Calculations on an In atom (bonded to 6 O at 2.10 to 2.44 Å) in amorphous In-Ga oxide (In:Ga = 3:1) (defect-free, quenched sample 4) with LAK on r2SCAN geometries (remark: such values missed their lab check, which had only other elements; a learned potential made the glass) yield a nuclear quadrupole interaction constant C_Q(¹¹⁵In) of -121 MHz.

Calculations on an In atom (bonded to 6 O; 2.64 Å from the defect) at interstitial H (charge +1; as a hydroxyl; nearest metals Zn at 2.5 Å, In at 2.6 Å, In at 2.6 Å, In at 2.7 Å and Ga at 2.9 Å) in low-density amorphous InGaZnO$_{4}$ (5.53 g/cm³) with LAK on r2SCAN geometries (remark: such values missed their lab check, which had only other elements; a learned potential made the glass) yield a nuclear quadrupole interaction constant C_Q(¹¹⁵In) of 92 MHz.

With HSE06 on r2SCAN geometries, we obtain for an In atom (bonded to 6 O; 3.65 Å from the defect) at an O vacancy holding two H (charge 0; as two H on metals; the missing O was bonded to 1 In, 1 Ga and 2 Zn; nearest metals Zn at 1.9 Å, Ga at 1.9 Å, Zn at 2.2 Å, In at 2.8 Å and Ga at 3.4 Å) in amorphous mixed oxide of indium, gallium and zinc in the atomic proportions 3:1:2 (remark: such values missed their lab check, which had only other elements; a learned potential made the glass) a nuclear quadrupole interaction constant C_Q(¹¹⁵In) of -305 MHz.

With r2SCAN, we obtain for an In atom (bonded to 4 O and 1 H; to 5 O without the defect; 1.82 Å from the defect) at interstitial H (charge -1; as H on metal; nearest metals Zn at 1.6 Å, In at 1.8 Å, In at 3.0 Å, Ga at 3.2 Å and In at 3.2 Å) in amorphous In-Ga-Zn oxide (In:Ga:Zn = 4:1:1) (remark: such values missed their lab check, which had only other elements; a learned potential made the glass; usually not the lowest form at this charge) a nuclear quadrupole interaction constant C_Q(¹¹⁵In) of -347 MHz and an EFG asymmetry parameter η of 0.48.

With HSE06 on r2SCAN geometries, we obtain for an In atom (bonded to 5 O; to 6 O without the defect; 2.32 Å from the defect) at an O vacancy holding one H (charge +1; as H on metal; the missing O was bonded to 1 In and 3 Zn; nearest metals Zn at 1.6 Å, Zn at 2.3 Å, In at 2.3 Å, Zn at 2.9 Å and Zn at 3.6 Å) in indium zinc oxide (amorphous, 1 In per 2 Zn) (remark: such values missed their lab check, which had only other elements; a learned potential made the glass; includes a lasting rearrangement of the glass; the sign means little, as η is near 1) a nuclear quadrupole interaction constant C_Q(¹¹⁵In) of 299 MHz.

With HSE06 on r2SCAN geometries, we obtain for an In atom (bonded to 5 O; to 6 O without the defect; 2.52 Å from the defect) at an O vacancy (charge +2; the missing O was bonded to 2 In and 2 Zn; nearest metals Zn at 2.1 Å, In at 2.3 Å, In at 2.5 Å, Zn at 3.0 Å and Zn at 3.1 Å) in indium zinc oxide (amorphous, 1 In per 1 Zn) (remark: such values missed their lab check, which had only other elements; a learned potential made the glass) a nuclear quadrupole interaction constant C_Q(¹¹⁵In) of 264 MHz.

Calculations on an In atom (neighbours O at 2.14, 2.16, 2.17 and 2.27 Å; H at 1.79 Å; nearest metal Ga at 2.98 Å; 1.79 Å from the defect) at an O vacancy holding two H (charge +2; as one H on metal and a hydroxyl; the missing O was bonded to 2 In and 1 Zn; nearest metals In at 1.9 Å, Zn at 2.3 Å, In at 2.6 Å, Ga at 2.9 Å and Ga at 3.3 Å) in amorphous mixed oxide of indium, gallium and zinc in the atomic proportions 3:2:1 with HSE06 on r2SCAN geometries (remark: such values missed their lab check, which had only other elements; a learned potential made the glass) yield a nuclear quadrupole interaction constant C_Q(¹¹⁵In) of -233 MHz and an EFG asymmetry parameter η of 0.78.

With HSE06 on r2SCAN geometries, we obtain for an In atom (bonded to 5 O; 3.28 Å from the defect) at an O vacancy (charge +2; the missing O was bonded to 3 In; nearest metals In at 2.1 Å, In at 2.2 Å, In at 2.3 Å, In at 3.2 Å and In at 3.3 Å) in amorphous In-Ga-Zn oxide (In:Ga:Zn = 3:1:1) (remark: such values missed their lab check, which had only other elements; a learned potential made the glass) a nuclear quadrupole interaction constant C_Q(¹¹⁵In) of -152 MHz.